DFT results

Calculations on Si3Ge:Be (P-4m2, [Be] = 7.5×10²⁰ cm⁻³, 2.08% of Si sites) (ordered alloy, charge-neutral dopants repeated periodically, Si_2Ge_2-coordinated site, cell at the pristine-host r2SCAN lattice, site symmetry mm2 (C2v), spin-orbit omitted) with r²SCAN (remark: the same calculation in HSE06 missed its lab check; another form is close in energy, and other methods may prefer it) yield a hole effective mass from the plasma frequency of 0.390 mₑ and a bare plasma energy of 2.31 eV.
Calculations on a Zn atom (with a share of the trapped electrons; neighbours O at 1.92, 1.92 and 2.33 Å; nearest metal Zn at 2.45 Å; 4.58 Å from the defect) at interstitial H (charge -1; as a hydroxyl; nearest metals Zn at 2.4 Å, Ga at 2.4 Å, Zn at 2.5 Å, Zn at 2.6 Å and Ga at 2.6 Å) in amorphous In-Ga-Zn-O (In:Ga:Zn = 1:3:6) with HSE06 ΔSCF on r²SCAN geometries (remark: not checked against measurements; a learned potential made the glass; metals trap two of the electrons, and in HSE06 such forms are almost never as stable as charge +1; includes a lasting rearrangement of the glass; without the cell's charged background, about 0.2 eV higher per unit of positive charge) yield a Zn 2p core-level binding energy shift relative to the Zn average in the defect-free film of -0.13 eV.
Calculations on La on Al's site next to interstitial Cu in alpha-Al2O3 (R-3c) (charge 0, spin 1/2, about C1 symmetry, nucleus: O with 4 Al at 1.87 to 2.09 Å, 3.32 Å from the atom with the most spin) with HSE06 (remark: this charge is never the stable one) yield a p contribution to the site's PAW-sphere spin magnetisation of 0.012 electrons.
With r²SCAN, we obtain for amorphous Pd80Si20 with one Pd atom replaced by Si (site-averaged) (remark: not checked against measurements; a learned potential made the glass) an E_sub (vs. bulk Si and bulk Pd) of -0.18 eV.